First-principles data

According to rev-vdW-DF2+SOC, orthorhombic MnFeGe (Pmmn) (at 2 GPa) has a net spin moment of 1.62 μB per atom.

At the GGA-PBEsol level, CaBi2HfO6 (P-6m2) shows a me* of 0.64 m0.